Simulation summary

compound	symmetry	case	experiment	method	remark	result
PbZrO4	I4_1/a	v_O defect, reservoirs: phases into which the host would decompose	-	r2SCAN with HSE06 band edges	further charges may be stable	formation energy with Fermi level at valence band top (charge +2) -2.88 eV; formation energy with Fermi level at valence band top (charge +1) -0.48 eV; formation energy with Fermi level at valence band top (charge 0) 1.31 eV
Li2O2	C2/m	(110) slab, outermost layer Li, subsurface O, from the bulk band edges	-	DFT (r2SCAN)	-	electron affinity 1.2 eV
SrCuSbOSe2	P2_1/m	(001) slab, outermost layer Cu, subsurface Se	-	DFT (r2SCAN)	-	outer atoms move out from slab middle (Cu) -0.89 Å
RbBa4Sb3O	I4/mcm	(112) slab, outermost layer a half layer of Rb2O2, subsurface Ba, from the bulk band edges	-	r2SCAN+rVV10	-	ionization energy 2.3 eV
SrNi2(PO4)2	P-1	(01-1) slab, outermost layer O, subsurface O and O	-	r2SCAN+U	-	outer atoms move out from slab middle (O) -0.10 Å
P4ON6	Pnnm	N_i defect	-	r2SCAN with HSE06 band edges	-	zero phonon line (hole capture at charge -1) 3.15 eV; relaxation energy (hole capture at charge -1) 1.46 eV; mean phonon energy (hole capture at charge -1) 84 meV; classical barrier to nonradiative capture (hole capture at charge -1) 0.49 eV; emission peak if radiative (hole capture at charge -1) 1.69 eV; emission width at 300 K (hole capture at charge -1) 0.86 eV
double perovskite NiMnIn2O6	-	-	-	r2SCAN+U	-	magnetic moment 0.5 μB per atom
Hg3Se2S	Cc	(001) slab, outermost layer Hg, subsurface Se2S and, on the other side, outermost layer 2 Hg, subsurface Se2S	-	r2SCAN+rVV10	-	mean surface energy 0.43 J/m²; mean tensile surface stress averaged over directions 0.2 N/m
SrY2O4	Cmcm	(130) surface, ending in SrO over 2 O, from the bulk band edges	-	DFT (r2SCAN)	-	electron affinity 1.0 eV
CdInAsS	R3m	F_S defect, growth conditions giving the lowest defect formation energy	-	r2SCAN+rVV10 with HSE06 band edges	further charges may be stable	formation energy with Fermi level in mid gap 0.79 eV
K6ZnBi5	Pmmn	(010) slab, outermost layer K, subsurface Bi	-	r2SCAN+rVV10	-	work function 2.0 eV
(NH4)2PaF7	P2_1/c	(100) slab, outermost layer H, subsurface a half layer of H2F2 and N, from the bulk band edges	-	hybrid DFT (HSE06)	-	electron affinity 3.1 eV
stoiberite (Cu5V2O10)	-	(10-2) slab, outermost layer 0.5 O (out of 2 O), subsurface Cu (out of Cu2O), a half layer of O, Cu, O, a half layer of O, CuO (out of Cu2O), 1.5 O (out of 2 O) and VO	-	DFT (r2SCAN)	-	outer atoms move out from slab middle (O) -0.23 Å
α-Al2O3	-	O_i-O_i associate	-	hybrid DFT (HSE06)	-	net spin moment (charge +2) 2 μB; net spin moment (charge +1) 1 μB; net spin moment (charge 0) 0 μB; net spin moment (charge -2) 0 μB
Zr2WSi2	P4/mbm	(110) slab, outermost layer Zr2Si2, subsurface Si and, on the other side, outermost layer Si, subsurface Zr	-	DFT (r2SCAN)	-	mean surface energy 2.52 J/m²; mean tensile surface stress averaged over directions 2.2 N/m
YSnF7	P21	(100) surface, ending in F over F and F	-	DFT (r2SCAN)	-	outer atoms move out from slab middle (F) 0.06 Å
Ti3AlO	Cmcm	(130) slab, outermost layer Al, subsurface 3 Ti	-	DFT (r2SCAN)	-	surface energy 1.8 J/m²
ZrSeS2	P2_1/m	(102) slab, outermost layer a half layer of S, subsurface a half layer of S, Zr, a half layer of S, Se, Se, a half layer of S and Zr	-	r2SCAN+rVV10	-	outer atoms move out from slab middle (S) -0.24 Å
wurtzite ZnO	P63mc	Na on Zn's site next to S on O's site	-	PBE0	a level of Na_Zn may be missing	binding energy (positive if they attract) (Na_Zn(-1) + S_O(0) → Na_Zn–S_O(-1)) -0.16 eV
cubic Lu2O3	-	(111) slab, outermost layer 3 O, subsurface 3 O and 3 O, from the bulk band edges	Lu2O3 (Ia-3): electron affinity = 2 eV	DFT (r2SCAN)	-	electron affinity 2.0 eV
Cd4TeSe3	P-43m	cadmium vacancy diffusion, ion charge: 2, path: the easiest	-	r2SCAN+rVV10 on a learned potential's paths	-	migration barrier 0.78 eV
Rb5InPb8	R-3m	(01-12) slab, outermost layer RbPb, subsurface Rb, from the bulk band edges	-	DFT (r2SCAN)	-	ionization energy 2.2 eV
wurtzite CdS	P63mc	(11-20) surface, ending in CdS over CdS	-	r2SCAN+rVV10	-	surface energy 0.5 J/m²
Cr2SnTeO8	Cmmm	(112) slab, outermost layer 4 O, subsurface Cr2SnTe	-	r2SCAN+U	-	outer atoms move out from slab middle (O) -0.01 Å